Simulation summary

crystal & symmetry & system & theory & result \\
\hline
KPd$_2$Se$_3$ & P-3m1, trigonal & - & r²SCAN & atomic volume 25.8 Å³ per atom \\
CuGaO$_3$SSr$_2$ & P4/nmm, tetragonal & - & r²SCAN & D$_{calc}$ 5.50 g/cm³; formation energy with respect to competing phases 13 meV per atom; cohesive energy of the solid 4.92 eV per atom \\
AsIn$_3$S$_2$ & Immm, orthorhombic & - & r²SCANh & atomic volume 22.4 Å³ per atom \\
Ag$_3$NaTe$_4$Ti & P-43m, cubic & - & r²SCAN+rVV10 & G-modulus 4 GPa; Young's modulus (Y) 12 GPa \\
CeOS$_2$Sn & P4/nmm, tetragonal & - & r²SCAN & computed E$_g$ 0.00 eV \\
CaGe$_4$O$_9$ & C2, monoclinic & - & r²SCAN & hydrogenic donor ionization energy E$_D$ 52.7 meV; hydrogenic donor radius 11.8 angstrom; static permittivity ε$_s$ in the screened Coulomb potential of a point charge 11.6 \\
Be$_3$Pt$_5$ & P4/mmm, tetragonal & (102) surface plane & r²SCAN & work function Φ 5.01 eV \\
Mo3N2 & Fddd & - & HSE06 & computed E$_g$ 0.00 eV \\